Formula, Space group, Theory, Theoretical Eg [eV]
Pd₂PtHf, I4/mmm, LDA, 0.00
BTeF, Amm2, mBJ, 2.50